First-principles data

Task: estimate the PBE0-D3(BJ) on r2SCAN+rVV10 geometries result for one CO molecule in amorphous GeSe2 (at one cell's lowest site, centred 1.74 Å from the nearest atom of the undisturbed glass, closest contact C to Se 3.22 Å) (remark: not checked against measurements; a learned potential made the glass; counted from a lower form of the glass).
Answer: incorporation energy relative to the isolated gas species (negative if bound) -0.32 eV

Task: estimate the RPBE//rev-vdW-DF2 result for the reaction Al(N(CH3)3)* → Al* + N(CH3)3* on Rh(111) precovered with 9.9 AlCl per nm² (lateral cell area: 1.01 nm²) (remark: the surface itself rearranges; the layer rearranges into a higher form than its reference, and a lower one may exist; an adsorbed state may be short-lived; the saddle has no imaginary mode on a rigid slab).
Answer: forward barrier Ea,fwd, referenced to the adsorbed reactant 0.52 eV

Q: What does DFT (PBEsol) give for the band of the bend of OH bonded to Si (the lower in wavenumber of 2 such; one mode per cell) at the reacting site after the step O-H* + SiMe2(NMe2)2 → O-SiMe2(NMe2)* + HNMe2 on α-cristobalite SiO₂(101) surface with 4.9 single silanol groups per nm² (A_cell = 1.6 nm²) (remark: not checked against measurements; the product may have lower forms)?
A: The surface-normal component of the infrared intensity per cell is 19 km/mol.

Task: estimate the DFT (PBEsol) result for migration of O vacancies along the (110) twin boundary in the monoclinic phase of HfO₂ (net charge +2 e) (remark: the same calculation in r2SCAN missed its lab check; no finite-size charge correction).
Answer: barrier height for diffusive migration along [001] 0.74 eV, in-plane migration barrier perpendicular to [001] 0.85 eV and lowest activation energy for migration along the boundary minus that in the bulk -0.03 eV

Q: What does RPBE give for Co on the Si sublattice at the Σ5 (210)[001] symmetric tilt GB of NiSi₂ with the fluorite structure (area per solute atom of 1.30 nm²) (remark: not checked against measurements; the fracture surfaces are metastable; the cut leaves faces that lie above the crystal's plain ones)?
A: The free-surface minus interface segregation energy per solute atom (Rice-Wang, negative = embrittling), with the most stable site on either fracture surface is 0.30 eV.

Q: What does optB88-vdW//rev-vdW-DF2 give for I adatom on Ni/Si-terminated NiSi(111) pre-dosed with CO at 8.6 nm⁻² (lateral cell area: 1.16 nm²) (remark: the same calculation in rev-vdW-DF2 missed its lab check on clean surfaces; the surface itself rearranges; the layer rearranges into a higher form than its reference, and a lower one may exist)?
A: The adsorbate binding energy (negative = attractive) is -2.29 eV and the adsorption energy difference from the bare surface (positive if weaker) is 0.51 eV.

Task: estimate the DD-r2SCAN result for a complex of Mg replacing Si and Mg replacing Si in 4H-SiC (Si(k) and Si(k) sites, total magnetization 2 μ_B (q = -2) and 1 μ_B (q = -3)) (remark: the spin is unsure; the pair isn't bound at some charges).
Answer: (2-/3-) defect level above the top of the valence band 1.58 eV and (2-/3-) defect level below the bottom of the conduction band 1.92 eV

Q: What does r2SCAN on HSE06 geometries give for a complex of the F interstitial and Zn replacing Ga in wurtzite GaN (P6₃mc, #186) (charge -1, spin 1/2, about Cs symmetry, nucleus: Ga with 4 N at 1.94 to 1.95 Å, 4.14 Å from the atom with the most spin, mean of 2 alike) (remark: the isotropic part lacks core polarization; in a test radical the isotropic part was over 25% off the all-electron value)?
A: The ⁶⁹Ga isotropic hyperfine coupling is -4.37 MHz and the ⁶⁹Ga anisotropic hyperfine parameter b (A∥ = a + 2b) is 1.76 MHz.

Task: estimate the optB88-vdW//rev-vdW-DF2 result for the surface step SiH₂I₂* → SiHI₂* + H* on the Ni termination of δ-Ni₂Si(100) (cell axes b < a < c) covered beforehand with 5.7 CO per nm² (lateral cell area: 1.05 nm²) (remark: the same calculation in rev-vdW-DF2 missed its lab check on clean surfaces' barriers; the layer rearranges into a higher form than its reference, and a lower one may exist; no saddle was found on the path).
Answer: maximum energy along the proposed path relative to the separately adsorbed products 0.22 eV, apparent barrier along the proposed path, referenced to the gas-phase reactant -1.66 eV and peak energy shift ΔE_peak vs. the clean surface (proposed path, gas-referenced energies) 0.62 eV

Q: What does HSE06 on r2SCAN geometries give for an O atom (bonded to 2 In and 2 Zn at 2.03 to 2.32 Å) in amorphous In-Ga-Zn-O (In:Ga:Zn = 5:1:3) (undefected host, quenched structure no. 5) (remark: such values missed their lab check; a learned potential made the glass)?
A: The ¹⁷O QCC (C_Q) is 4.48 MHz.

Q: What does RPBE//r2SCAN+rVV10 give for the etch step CHF3(g) → CF2 (near the surface, with no covalent bond to it) + F (on 1 Ti) + H (on 1 O), with the surface's Ti-O parted (CHF3 breaking its C-F bond) on clean anatase TiO₂(001) (A = 1.28 nm² per surface cell) (remark: not checked against measurements; a higher saddle may lie on the way; other bonds change too; the saddle covers only a later part of the step; the surface is metastable, as it has a lower form)?
A: The E(TS) − E(adsorbed state) is 0.50 eV, the energy of the transition state relative to the isolated reactants is 0.60 eV and the maximum energy climb along the reaction path, from any state to a later one is 0.60 eV.

Task: estimate the rev-vdW-DF2 result for MoO₂I₂* → MoOI₂* + O* on Mo(110) with 10.7 × 10¹⁴ O atoms/cm² present beforehand (lateral cell area: 1.12 nm²) (remark: the layer has a lower arrangement that the search missed; the barrier may be far too high, as the path may not begin at the reactant's lowest pose; the layer rearranges into a higher form than its reference, and a lower one may exist).
Answer: r(Mo···O) of the scissile bond in the transition structure 2.70 Å, transition-state imaginary-mode wavenumber with immobile slab atoms, sign dropped 40 cm⁻¹, net Bader charge of the adsorbate at the transition state -1.50 e and zero-point energy correction to the forward activation energy 0.00 eV

Q: What does r2SCAN meta-GGA give for an O atom (bonded to 3 In at 2.04 to 2.31 Å) in amorphous In-Ga-O with In:Ga = 2:1 (undefected host, quenched structure no. 3) (remark: such values missed their lab check; a learned potential made the glass)?
A: The ¹⁷O QCC (C_Q) is 5.53 MHz and the ηQ is 0.52.

Task: estimate the DFT (PBEsol) result for Ru (Fm-3m) (in uniaxial strain normal to (100), lateral lattice held) (remark: past the first instability in r2SCAN).
Answer: true stress σ at a tensile strain of 9% 36.2 GPa, true stress σ at a tensile strain of 12% 44.0 GPa, true stress σ at a tensile strain of 15% 50.2 GPa, true stress σ at a tensile strain of 18% 54.7 GPa, true stress σ at a tensile strain of 21% 57.6 GPa and true stress σ at a tensile strain of 24% 59.0 GPa

Q: What does r2SCAN+rVV10 give for wurtzite AlN with Be on 8.33% of the cation sites and Ge on 8.33% of the cation sites (stress-free, one quasi-random Al40Be4Ge4N48 cell, uniform polarization reversal through the layered hexagonal structure)?
A: The V/N_cation at the transition state is 19.28 Å^3, the (c/a)_TS is 1.298 and the calculated band-gap energy (at the transition state) is 2.89 eV.

Q: What does RPBE on r2SCAN geometries give for Reᵢ migration in WC (P-6m2, #187) (remark: not checked against measurements)?
A: The migration energy in the (001) plane is 1.76 eV, the upper bound on the migration barrier for three-dimensional diffusion is 3.81 eV and the formation energy of the highest transition state for Re migration, referenced to bulk Re is 12.92 eV.